First-principles data

crystal, case, theory, remark, thermochemical threshold energy at 0 K [eV]
gas-phase dissociative ionization e⁻ + NiCl2(OMe2) → NiCl(OMe2)⁺ + Cl + 2 e⁻, -, B2GP-PLYP-D3(BJ)//ωB97X-D3(BJ), not checked against measurements, 10.93
reaction Sc(OH)₃(g) + e⁻ → Sc(OH)₂(g) + OH⁺(g) + 2e⁻, -, CCSD(T)//ωB97X-D3(BJ), not checked against measurements, 18.48
gas-phase EI fragmentation pathway MnCl₂ + e⁻ → MnCl + Cl⁺ + 2e⁻, -, PBE0-D3(BJ)//ωB97X-D3(BJ), not checked against measurements, 17.45
gas-phase Rh(CO)₂⁺ production via e⁻ + Rh(CO)₃ → Rh(CO)₂⁺ + CO + 2e⁻, -, B2GP-PLYP-D3(BJ)//ωB97X-D3(BJ), not checked against measurements; a ground state's spin is unsure, 9.43
gas-phase dissociative electron attachment e⁻ + Ta(OMe)3 → Ta(OMe)2 + OCH3⁻, -, r2SCAN-D4//ωB97X-D3(BJ), not checked against measurements; a ground state's spin is unsure, 3.20
gas-phase dissociative electron attachment e⁻ + As(OEt)3 → As(OEt)2 + OEt⁻, -, PBE0-D3(BJ)//ωB97X-D3(BJ), not checked against measurements, 1.64
gas-phase dissociative electron attachment e⁻ + V(NMe2) → V⁻ + NMe2, -, CCSD(T)//ωB97X-D3(BJ), not checked against measurements, 2.61
gas-phase ion-pair formation e⁻ + nPr → C3H6⁺ + H⁻ + e⁻, parent molecule: propyl radical, ωB97M-V//ωB97X-D3(BJ), not checked against measurements, 10.07
reaction CHF₂CF₂(g) + e⁻ → CHF₂(g) + CF₂⁺(g) + 2e⁻, "parent molecule: 1,1,2,2-tetrafluoroethyl radical", ωB97M-V//ωB97X-D3(BJ), not checked against measurements, 13.65
gas-phase dissociative ionization e⁻ + GaMe3(CO) → GaMe2(CO) + CH3⁺ + 2 e⁻, -, PBE0-D3(BJ)//ωB97X-D3(BJ), not checked against measurements, 12.69
gas-phase dissociative electron attachment e⁻ + SbHMe → SbH⁻ + CH3, -, B2GP-PLYP-D3(BJ)//ωB97X-D3(BJ), not checked against measurements, 0.98
the gas-phase dissociative ionization e⁻ + BF3(OH2) → BF2(OH2)⁺ + F + 2 e⁻, -, CCSD(T)//ωB97X-D3(BJ), not checked against measurements, 13.12
the gas-phase ion-pair formation e⁻ + ZnCpMe → ZnCp⁺ + CH3⁻ + e⁻, -, PBE0-D3(BJ)//ωB97X-D3(BJ), not checked against measurements, 10.59
the gas-phase dissociative electron attachment e⁻ + Fe(acac)2 → Fe(acac) + acac⁻, acac: acetylacetonato, ωB97M-V//ωB97X-D3(BJ), not checked against measurements; a ground state's spin is unsure, 2.20
gas-phase dissociative ionization e⁻ + NMe2Pr → CH2NMe2 + C2H5⁺ + 2 e⁻, "parent molecule: N,N-dimethylpropylamine", r2SCAN-D4//ωB97X-D3(BJ), -, 11.26
gas-phase dissociative ionization e⁻ + ZnCl(hmds) → Zn(hmds) + Cl⁺ + 2 e⁻, hmds: bis(trimethylsilyl)amido, r2SCAN-D4//ωB97X-D3(BJ), not checked against measurements, 17.63
gas-phase dissociative ionization e⁻ + Rh(Me-amd)(C2H4) → Rh(Me-amd)⁺ + C2H4 + 2 e⁻, "Me-amd: N,N'-dimethylacetamidinato", r2SCAN-D4//ωB97X-D3(BJ), not checked against measurements, 8.31
the gas-phase ion-pair formation e⁻ + HfCl3(NHMe) → HfCl2(NHMe)⁺ + Cl⁻ + e⁻, -, r2SCAN-D4//ωB97X-D3(BJ), not checked against measurements, 8.65
the gas-phase ion-pair formation e⁻ + Mo(NtBu)2(NH2) → Mo(NtBu)(NH2)⁻ + NtBu⁺ (rearranged) + e⁻, -, B2GP-PLYP-D3(BJ)//ωB97X-D3(BJ), not checked against measurements; spin-contaminated, 10.43
"ionizing electron–Zr(SiH₃)₄ collision yielding a rearranged Zr(SiH₃)₃ cation, neutral SiH₃ and 2 free electrons in the gas phase", -, CCSD(T)//ωB97X-D3(BJ), not checked against measurements, 8.08
gas-phase dissociative ionization e⁻ + SnCl2(SMe2) → SnCl2 + Me2S⁺ + 2 e⁻, -, PBE0-D3(BJ)//ωB97X-D3(BJ), not checked against measurements, 9.36
gas-phase dissociative ionization e⁻ + NiCl2(OMe2) → NiCl2 + Me2O⁺ + 2 e⁻, -, r2SCAN-D4//ωB97X-D3(BJ), not checked against measurements, 10.30
gas-phase dissociative electron attachment e⁻ + SnEt2Cl → SnEtCl⁻ + C2H5, -, ωB97M-V//ωB97X-D3(BJ), not checked against measurements, 0.01
the gas-phase dissociative ionization e⁻ + Mo(NtBu)Cl2 → Mo(NtBu)Cl⁺ + Cl + 2 e⁻, -, ωB97M-V//ωB97X-D3(BJ), not checked against measurements, 11.56
F⁻ production by DEA to gas-phase SOF with SO as the neutral fragment, -, r2SCAN-D4//ωB97X-D3(BJ), not checked against measurements, 0.39
the gas-phase ion-pair formation e⁻ + ZnH(vinyl) → ZnH⁺ + C2H3⁻ + e⁻, -, PBE0-D3(BJ)//ωB97X-D3(BJ), not checked against measurements, 10.72
CFBrI⁻ formation by electron attachment to gas-phase CF₂BrI with loss of a neutral fluorine atom, -, r2SCAN-D4//ωB97X-D3(BJ), not checked against measurements, 2.26
gas-phase dissociative ionization e⁻ + GaCl2(NMe3) → GaCl2⁺ + NMe3 + 2 e⁻, -, PBE0-D3(BJ)//ωB97X-D3(BJ), not checked against measurements, 9.37
gas-phase dissociative electron attachment e⁻ + Si(iBu)Cl2 → SiCl2⁻ + iBu, -, CCSD(T)//ωB97X-D3(BJ), not checked against measurements, 0.78
gas-phase dissociative ionization e⁻ + AgCp → Ag⁺ + Cp + 2 e⁻, -, CCSD(T)//ωB97X-D3(BJ), not checked against measurements, 9.13
dissociative ionization of gas-phase PdOF by electron impact to give PdO⁺ + F + 2e⁻, -, CCSD(T)//ωB97X-D3(BJ), not checked against measurements, 12.71
electron-impact fragmentation of LaOF gas into the cation LaO⁺ and the atomic anion F⁻, -, CCSD(T)//ωB97X-D3(BJ), not checked against measurements, 7.93